DFT results

formula & symmetry & case & method & remark & result \\
\hline
InF$_{3}$ bulk phase & R-3c & etch reaction InF3(s) + 2 PMe3(g) → InF3(PMe3)2(g) & rev-vdW-DF2//r²SCAN+rVV10 & only r2SCAN+rVV10 has a lab check's verdict & overall energy of reaction per atom etched 0.40 eV \\
bare (110) surface of rutile SnO$_{2}$ & - & - & HSE06 ΔSCF on r²SCAN+rVV10 geometries & its lab check passed, but had no case like this & binding energy E$_{b}$ of the 1s level of interior oxygen approximately 6 Å deep (with respect to the vacuum level, aligned to one measured peak) 537.00 eV \\
antipolar orthorhombic (Pbca) ZrO2 with Sc on 3.12% of the cation sites and Nb on 3.12% of the cation sites & - & stress-free, one quasi-random Zr30ScNbO64 cell & LDA & not checked against measurements & shortest pseudocubic lattice parameter 4.978 Å; median of the three pseudocubic lattice parameters 5.025 Å; pseudocubic long-axis length 5.204 Å \\
gas-phase dissociation Ti(tBu)Cl3⁻ → TiCl3 + tBu⁻ & - & - & ωB97M-V//ωB97X-D3(BJ) & not checked against measurements & energy change on dissociation at 0 K 4.36 eV \\